Simulation summary

bare Ru(0001), reaction C2H5O* + H2 → EtOH + H* at a full inhibitor layer of ethanol (bound by EtOH → C2H5O* + ½ H2; 5.7 per nm²), 1.57 nm² cell by rev-vdW-DF2//r2SCAN+rVV10 (remark: r2SCAN+rVV10 missed its lab check on layers' densities and losses; a barrierless path may exist; a higher saddle may lie on the way; includes a rearrangement of the surface; the adsorbed molecule has a nearly broken bond) => ΔE‡ (from the adsorbed state) 0.22 eV
gas-phase dissociative ionization e⁻ + SiH3CH2SiH2Me → SiH3CH2SiHCH3 + H⁺ + 2 e⁻, parent molecule: 1,3-disilabutane by B2GP-PLYP-D3(BJ)//ωB97X-D3(BJ) (remark: not checked against measurements) => thermochemical onset at 0 K 17.42 eV
elemental rhodium (space group Fm-3m), free-standing (100) nanofilm (thickness 1.71 nm), 9-monolayer film, J ∥ [011], 300 K by r2SCAN (remark: not checked against measurements) => ballistic-limit G/W 38.4 G₀/nm, Sharvin conductance per unit area 1.74 ×10¹⁵ S/m², ballistic conductance per area normalized to the bulk value 0.751, conductivity ratio σ/σ_bulk assuming equal, constant relaxation times 0.596
SiF4* ⟶ SiF3* + F* at the Si-terminated (011) facet of PtSi (lattice constants b < a < c) by harmonic transition-state theory on r2SCAN+rVV10//rev-vdW-DF2 (remark: the same calculation in rev-vdW-DF2 missed its lab check on barriers) => log10 of the rate constant of the forward reaction in s⁻¹ at 200 °C 2.8, log10 of the rate constant of the forward reaction in s⁻¹ at 300 °C 4.4, log10 of the rate constant of the forward reaction in s⁻¹ at 400 °C 5.4, common logarithm of the rate constant of the back reaction in s⁻¹ per site, at 300 °C and unit coverages -6.5, log10 of the fraction of gas-phase collisions with the surface that lead to reaction at 300 °C -8.3
thermal Mo ALD on Mo(321) with Mo((CH3)3CN)2(N(CH3)2)2 as the precursor and then N2H4 as the co-reactant, doses: 10 Pa for 2 s then 100 Pa for 10 s, with 5 s purges by a mean-field microkinetic model on RPBE//rev-vdW-DF2 (worse than guessing on published processes) (remark: this model missed its lab check; every site acts as a step edge in the model; the model has no sink for the precursor's carbon, so any that stays limits growth; saturation is unsure, as dense layers rebuild the surface; no growth of Mo, with solid Mo2C favoured; that may be false, as this functional puts deposition too far uphill) => net Mo gain per ALD cycle at a substrate temperature of 100 °C 0.00 atoms/nm²
nickel monoaluminide (space group Pm-3m), Ti–C complex, with Ti substituting for Al and C sitting off-center in the Ni vacancy,, CsCl prototype, 108-site cell, d_pair = 1.96 Å, d_sites = 2.48 Å, 3 host atoms neighboring both defects, C adjacent to 1 Ni + 3 Al by r2SCAN => V_rel(pair) − ΣV_rel(isolated defects) -0.2 Å^3, largest displacement among the host lattice atoms 0.26 Å, partial charge on titanium from Bader analysis 1.45 e, nearest Ti–Ni separation 2.53 Å, Ti off-site displacement 0.12 Å, partial charge on carbon from Bader analysis -2.20 e
an O vacancy near the interface of amorphous Al2O3 on amorphous InGaZnO4, 0.6 Å into the amorphous Al2O3 from interface 1, at a site bonded to 3 Al by HSE06 (remark: one site in one model; one charge is only metastable; not converged with the cell's size; a lower structure may be missing; this method missed its lab check) => +2/0 trap level above the valence band edge of amorphous InGaZnO4 4.33 eV, trap depth below the conduction band of amorphous InGaZnO4, +2/0 transition -1.71 eV, +2/0 trap level above the valence band edge of amorphous Al2O3 3.97 eV, trap depth below the conduction band of amorphous Al2O3, +2/0 transition 1.47 eV
bimolecular gas-phase exchange TiF4 + BCl3 → TiClF3 + BCl2F by transition-state theory with Eckart tunneling on PBE0-D3(BJ)//ωB97X-D3(BJ) (remark: not checked against measurements; part of the path wasn't followed, so the barrier may be higher) => log10 of the high-pressure-limit rate constant (cm³ molecule⁻¹ s⁻¹) at 100 °C -16.7, log10 of the high-pressure-limit rate constant (cm³ molecule⁻¹ s⁻¹) at 200 °C -16.0, log10 of the high-pressure-limit rate constant (cm³ molecule⁻¹ s⁻¹) at 300 °C -15.6, log10 of the high-pressure-limit rate constant (cm³ molecule⁻¹ s⁻¹) at 400 °C -15.2
(101) face of alpha-cristobalite (SiO2) bearing 4.9 silicon-bonded CH3 groups per square nanometer, surface C atom (bonded to 3 H, and to O of the adsorbate; 0.9 Å above the adsorbate-free surface's top heavy atom) beside reacted O2 (turned into CH3O2 (with CH3 from the slab, on Si)), θ = 0.61 nm⁻² by r2SCAN on r2SCAN+rVV10 geometries (remark: other products may be lower) => Q_Bader of C (ground state) 0.52 e, atoms-in-molecules (AIM) charge on C with the core vacancy present and its charge counted -0.57 e
gaseous AlH3(NCMe)⁻, doublet, anion of: (acetonitrile)trihydridoaluminium by ωB97X-D3(BJ) => zero-point energy 1.760 eV
third transition state in the aqueous cleavage of the Sn-O bond of Sn(OH)3-OSn(OH)3 (a cluster model of SnO2) by F⁻, 1 further explicit water, etchant at 1 mol/L, a path on which the metal first binds the new group; at this point: Sn-O breaks by ωB97M-V/SMD//B3LYP-D4 => Wiberg bond order (WBO) of the tin–oxygen bond to the leaving group 0.03, IAO net charge q(Sn) of the central atom 2.04 e, partial charge on the leaving oxygen from intrinsic atomic orbital analysis -0.92 e
atomic H adsorbed on GaAs(100)-(2×2), ending in As dimers with one H each, coverage 0.78 per nm², reacted: H2 (with H from the surface, unbound) by HSE06-D3//r2SCAN+rVV10 (remark: not checked against measurements; other products may be lower) => adsorption energy with surface reaction, referenced to the gas-phase molecule (exothermic negative) -1.48 eV